DFT results

magnesium zinc selenide MgZn3Se4 [P-43m, no. 215], Ca at the Mg position (CaMg), ordered alloy, under the most favorable growth conditions for the defect, Δμ_Ca = -2.92 eV and Δμ_Mg = -1.24 eV relative to the elemental phases
functional: r²SCAN with HSE06 band edges
remark: the defect may not keep this charge in a larger cell; not checked against measurements
defect formation energy at the valence band maximum (q = +1): 1.62 eV

Dy2O3 [Ia-3], Ge-on-Dy substitution, on the 8a site with 6 O neighbours at a mean 2.28 Å, in the growth that favours it most, with chemical potentials relative to the elements of 0 eV for Ge and -4.83 eV for Dy
functional: r²SCAN with HSE06 band edges
remark: the guest's 4f shell is frozen; not checked against measurements
defect formation energy at the valence band maximum (q = +1): -1.35 eV
defect formation energy at the valence band maximum (q = 0): 2.82 eV
ΔHf (EF = E_VBM + Eg/2): 1.38 eV

gallium aluminum phosphide GaAl3P4 [P-43m, no. 215], Ni interstitial (Ni(i)), ordered alloy, under the most favorable growth conditions for the defect, Δμ_Ni = -0.47 eV relative to the elemental phase
functional: r²SCAN with HSE06 band edges
remark: a lower state may be missing; the defect may not keep this charge in a larger cell; an unsure finite-size correction; not checked against measurements
defect formation energy at the valence band maximum (q = +3): 1.44 eV

luzonite Ga3AlAs4 [P-43m, no. 215], P at the Ga position (PGa), ordered alloy, under the most favorable growth conditions for the defect, Δμ_P = -0.24 eV and Δμ_Ga = -0.9 eV relative to the elemental phases
functional: r²SCAN with HSE06 band edges
remark: the defect may not keep this charge in a larger cell; not checked against measurements
defect formation energy at the valence band maximum (q = -2): 5.79 eV

Bi3SbTe6 [R-3m], As on Te's site, an ordered alloy, on the 6c site with 3 Bi neighbours at a mean 3.07 Å, in the growth that favours it most, with chemical potentials relative to the elements of 0 eV for As and -0.2 eV for Te
functional: r²SCAN+rVV10 with HSE06 band edges
remark: not checked against measurements
defect formation energy at the valence band maximum (q = +1): 1.19 eV
defect formation energy at the valence band maximum (q = -1): 0.84 eV
ΔHf (EF = E_VBM + Eg/2): 0.49 eV

ZnTe [F-43m], Pt on Zn's site, in the growth that favours it most, with chemical potentials relative to the elements of -0.55 eV for Pt and -0.7 eV for Zn
functional: r²SCAN+rVV10 with HSE06 band edges
remark: the defect may not keep this charge in a larger cell; not checked against measurements
defect formation energy at the valence band maximum (q = +3): 2.68 eV

rhombohedral Bi2Te3 [R-3m, no. 166], Sb at the Bi position (SbBi), at the chemical-potential limit giving the lowest formation energy, Δμ(Sb) = 0 eV, Δμ(Bi) = -0.34 eV (elemental references)
functional: r²SCAN+rVV10 with HSE06 band edges
remark: not checked against measurements
defect formation energy at the valence band maximum (q = 0): 0.01 eV
ΔHf (EF = E_VBM + Eg/2): 0.01 eV

ZrSiO4 [I41/amd, no. 141], B at the Zr position (BZr), at the chemical-potential limit giving the lowest formation energy, Δμ(B) = -4.7 eV, Δμ(Zr) = -9.29 eV (elemental references)
functional: r²SCAN with HSE06 band edges
remark: not checked against measurements
defect formation energy at the valence band maximum (q = +3): 3.33 eV
defect formation energy at the valence band maximum (q = +2): 3.92 eV
defect formation energy at the valence band maximum (q = +1): 4.62 eV
defect formation energy at the valence band maximum (q = -1): 7.05 eV
ΔHf (EF = E_VBM + Eg/2): 3.83 eV